Formula, System, Functional, Remark, Result
fluorine substituting for oxygen in amorphous gallium zinc oxide with Ga:Zn = 1:2, "at an O site originally bonded to Zn at 1.95 Å, Zn at 1.97 Å, Zn at 2.00 Å, Zn at 2.02 Å", DD-PBE0, a learned potential made the glass; not checked against measurements; one site in one model, "V_O filling energy per ½F₂ (charge 0 vacant, +1 occupied, εF at the CBM, negative if energy is released) -4.08 eV; V_O filling energy per ½F₂ (charge +2 vacant, +1 occupied, εF at the CBM, negative if energy is released) -5.53 eV"
Cl on O's site in amorphous In-Ga-Zn oxide (In:Ga:Zn = 1:4:1), "at an O site originally bonded to Ga at 1.83 Å, Ga at 1.92 Å, Ga at 2.15 Å", HSE, a learned potential made the glass; not checked against measurements; one site in one model, "V_O filling energy per ½Cl₂ (charge 0 vacant, +1 occupied, εF at the CBM, negative if energy is released) -1.56 eV; V_O filling energy per ½Cl₂ (charge +2 vacant, +1 occupied, εF at the CBM, negative if energy is released) -1.87 eV"
"nitrogen-on-oxygen substitutional defect in InGaZnO₄ (amorphous, low density, 4.75 g/cm³)", "at an O site originally bonded to Ga at 1.82 Å, In at 2.15 Å, In at 2.16 Å", DD-PBE0, "a learned potential made the glass; not checked against measurements, and a related check on crystals missed; one site in one model", "V_O filling energy per ½N₂ (charge 0 vacant, -1 occupied, εF at the CBM, negative if energy is released) -0.53 eV; V_O filling energy per ½N₂ (charge +2 vacant, -1 occupied, εF at the CBM, negative if energy is released) -2.35 eV"
F on O's site in amorphous In-Ga-Zn oxide (In:Ga:Zn = 3:2:1), "at an O site originally bonded to Ga at 1.86 Å, Ga at 1.95 Å, In at 2.15 Å", HSE, a learned potential made the glass; not checked against measurements; one site in one model; includes a lasting rearrangement of the glass, "V_O filling energy per ½F₂ (charge 0 vacant, +1 occupied, εF at the CBM, negative if energy is released) -5.10 eV; V_O filling energy per ½F₂ (charge +2 vacant, +1 occupied, εF at the CBM, negative if energy is released) -4.47 eV"
one N atom replacing one O atom in a-Ga₂O₃, "at an O site originally bonded to Ga at 1.83 Å, Ga at 1.93 Å, Ga at 1.95 Å", HISS, "a learned potential made the glass; not checked against measurements, and a related check on crystals missed; one site in one model", "V_O filling energy per ½N₂ (charge 0 vacant, -1 occupied, εF at the CBM, negative if energy is released) -1.96 eV; V_O filling energy per ½N₂ (charge +2 vacant, -1 occupied, εF at the CBM, negative if energy is released) -4.07 eV"
nitrogen substituting for oxygen in amorphous indium gallium oxide with In:Ga = 1:1, "at an O site originally bonded to Ga at 1.82 Å, In at 2.03 Å, Ga at 2.11 Å", DD-PBE0, "a learned potential made the glass; not checked against measurements, and a related check on crystals missed; one site in one model; includes a lasting rearrangement of the glass", "V_O filling energy per ½N₂ (charge 0 vacant, -1 occupied, εF at the CBM, negative if energy is released) 0.40 eV; V_O filling energy per ½N₂ (charge +2 vacant, -1 occupied, εF at the CBM, negative if energy is released) -2.10 eV"
substitutional chlorine impurity (Cl_O) in amorphous In-Ga-Zn-O of composition In:Ga:Zn = 1:3:6, "at an O site originally bonded to Ga at 1.85 Å, Zn at 1.96 Å, Zn at 2.05 Å, In at 2.63 Å", HSE, a learned potential made the glass; not checked against measurements; one site in one model, "V_O filling energy per ½Cl₂ (charge 0 vacant, +1 occupied, εF at the CBM, negative if energy is released) -1.78 eV; V_O filling energy per ½Cl₂ (charge +2 vacant, +1 occupied, εF at the CBM, negative if energy is released) -1.76 eV"
substitutional nitrogen impurity (N_O) in amorphous In-Ga-Zn-O of composition In:Ga:Zn = 1:2:1, mean over sites, HSE, "a learned potential made the glass; not checked against measurements, and a related check on crystals missed; the sites that gave a value needn't be typical", "V_O filling energy per ½N₂ (charge 0 vacant, -1 occupied, εF at the CBM, negative if energy is released) 0.12 eV; V_O filling energy per ½N₂ (charge +2 vacant, -1 occupied, εF at the CBM, negative if energy is released) -0.22 eV"